Computed values

At the optB88-vdW//rev-vdW-DF2 level, the reaction AlH3(N(CH3)3)* → AlH3* + N(CH3)3* on Al/Ni-terminated NiAl(110) precovered with 3.2 CH2CHCH2 per nm² (slab cell with a surface area of 0.94 nm²) (remark: the same calculation in rev-vdW-DF2 missed its lab check on clean surfaces' barriers; only an estimate, as no saddle converged; the clean surface's value is doubtful) shows an energy of the transition state less that on the clean surface, both relative to the gas of 0.01 eV.
According to r2SCAN+rVV10, PH3 over W(110) half covered by a (2×1) O adlayer in threefold hollows (adsorbed without dissociation, 0.88/nm²) (remark: at best metastable, as a reacted form is lower in r2SCAN+rVV10) has a shortest bond from adsorbate P to surface W of 2.49 Å and a largest change in P-H bond length on adsorption of -0.010 Å.
At the r²SCAN level, an O atom (bonded to 1 In, 1 Ga and 2 Zn; 3.69 Å from the defect) at interstitial H (charge -1; as a hydroxyl; nearest metals In at 2.6 Å, In at 2.6 Å, Ga at 2.7 Å, Ga at 2.8 Å and In at 2.8 Å) in a-InGaZnO4 (low density, 5.24 g/cc) (remark: not checked against measurements; a learned potential made the glass; metals trap two of the electrons, and in HSE06 such forms are almost never as stable as charge +1; without the cell's charged background, about 0.2 eV higher per unit of positive charge; with the core hole its sign may differ) shows an initial-state O 1s binding-energy shift (relative to its element's mean in the defect-free film) of 0.07 eV and an initial-state O 1s binding-energy shift (relative to the same atom without the defect) of 0.07 eV.
At the scalar-relativistic r2SCAN level, a free pair of neutral sulfur and iron atoms (lowest state found, a positive value means Fe is the positive end of the dipole) shows a dipole moment (1.1 Å apart) of 0.72 D, a dipole moment (1.2 Å apart) of 1.22 D, a dipole moment (1.3 Å apart) of 1.59 D, a dipole moment (1.4 Å apart) of 2.01 D, a dipole moment (1.5 Å apart) of 2.45 D and a dipole moment (1.6 Å apart) of 2.92 D.